First-principles data

(0001) face of ruthenium with 25% of its hcp hollows filled by oxygen in a 2×2 superstructure, Cl atom (bonded to 3 Ru of the surface; one of 2 alike) of reacted Si(nPr)Cl3 (split into C3H7ClSi (on O and Ru) and 2 × Cl (on Ru)), adsorption density 0.99 nm⁻² by PBEsol ΔSCF on r²SCAN+rVV10 geometries (remark: not checked against measurements; other products may be lower) -> core-level Cl 2p3/2 binding-energy shift (relative to Cl bonded to Si in gaseous Si(nPr)Cl3, after adding the adsorbate-free surface's work function) -2.20 eV
OH-terminated α-cristobalite SiO2(101) bearing 4.9 single Si–OH groups per square nanometer, Cl atom (bonded to Sn; 1.4 Å above the adsorbate-free surface's top heavy atom; one of 3 alike) of intact adsorbed SnCl4, adsorption density 0.61 nm⁻² by HSE06 ΔSCF on r²SCAN+rVV10 geometries (remark: not checked against measurements) -> chemical shift ΔE_b of the chlorine 2p3/2 binding energy relative to chlorine bonded to tin in SnCl4 vapour -1.06 eV
clean α-Al2O3(0001) surface, Cl atom (bonded to Al of the surface) of reacted GeCl4 (split into Cl3Ge (on Al and O) and Cl (on Al)), adsorption density 0.73 nm⁻² by PBEsol ΔSCF on r²SCAN+rVV10 geometries (remark: not checked against measurements; other products may be lower) -> chemical shift ΔE_b of the chlorine 2p3/2 binding energy relative to chlorine bonded to germanium in GeCl4 vapour -3.56 eV
bare Mo(110) slab, Cl atom (in AlCl; bonded to Al) of reacted AlCl3 (split into AlCl (on Mo) and 2 × Cl (on Mo)), adsorption density 0.89 nm⁻² by RPBE ΔSCF on r²SCAN+rVV10 geometries (remark: not checked against measurements; other products may be lower; a charge-transfer final state, so the main line may lie higher) -> Cl 2p3/2 XPS chemical shift referenced to Cl bonded to Al in the free AlCl3 molecule after addition of the adsorbate-free surface's work function -3.14 eV